First-principles data

| compound | symmetry | system | method | calculated band gap [eV] |
|---|---|---|---|---|
| MoSTe | R3m | +1% biaxial strain in the (0001) plane | LDA | 0.42 |
| KGaC2O6 | R-3, No. 148 | - | r2SCAN | 4.62 |
| NbSiP | P4/nmm, No. 129 | +1.5% [001]/[110] shear strain | AM05 | 0.00 |
| GaScIn2N4 | Cm | +2% biaxial strain in the (100) plane | DD-r²SCANH | 2.09 |